DD-r²SCANH with spin-orbit coupling gives BaCu<sub>2</sub>GeS<sub>4</sub> [P3<sub>1</sub>21] an offset of the lowest direct gap above the band gap computed with DD-r²SCANH of 0.01 eV.

DD-r²SCANH with spin-orbit coupling predicts that SrGa2Te4 [Cccm] has an offset of the lowest direct gap above the band gap computed with DD-r²SCANH of 0.29 eV.

DD-r²SCANH with spin-orbit coupling predicts that Ag2 Mg1 Si1 Te4 [I-42m, no. 121] has an offset of the lowest direct gap above the band gap computed with DD-r²SCANH of 0.00 eV.

DD-r²SCANH with spin-orbit coupling predicts that Li<sub>2</sub>SrSe<sub>2</sub> [P-3m1] has an offset of the lowest direct gap above the band gap computed with DD-r²SCANH of 0.33 eV.

DD-r²SCANH with spin-orbit coupling predicts that CaPt<sub>3</sub>O<sub>6</sub> [Cmmm] has an offset of the lowest direct gap above the band gap computed with DD-r²SCANH of 0.00 eV.

DD-r²SCANH with spin-orbit coupling predicts that La2HfSe5 [Pnma] has an offset of the lowest direct gap above the band gap computed with DD-r²SCANH of 0.00 eV.

DD-r²SCANH gives Nd<sub>5</sub>AgSe<sub>8</sub> [I-4] (remark: 4f levels left out) an offset of the lowest direct gap above the band gap computed with DD-r²SCANH of 0.17 eV.

DD-r²SCANH with spin-orbit coupling gives Mg<sub>2</sub>SeS [R-3m] an offset of the lowest direct gap above the band gap computed with DD-r²SCANH of 0.92 eV.